DFT results

formula  space group  case  observed  method  bulk modulus B [GPa]
L12 Ni3Al  -  -  bulk modulus = 173.9 GPa (L1_2)  r2SCAN  203
CuFeO3  #194  -  -  r2SCAN+U  184
CuFeSc2O5  #187  -  -  r2SCAN  174
Be3NiO5  #36  -  -  r2SCAN  218
NaLaAu2As2  #58  -  -  r2SCAN  68
CoIrBe2  #225  NSP calculation  -  r2SCAN  238
Nb3Mn  #71  -  -  r2SCAN  197
CaMn4Al6Si2  #71  -  -  r2SCAN  86